Calculated properties

formula & symmetry & system & method & remark & quadrupole coupling eQVzz/h of ⁹¹Zr [MHz] & net spin on the atom (in its Voronoi cell) [electrons] \\
\hline
monoclinic ZrO2 & P21/c & interstitial O, charge +1, spin 1/2, about C1 symmetry, nucleus: Zr with 8 O at 2.07 to 2.59 Å, 2.59 Å from the atom with the most spin & PBEsol on HSE06 geometries & this charge is never the stable one & -25.3 & -0.003 \\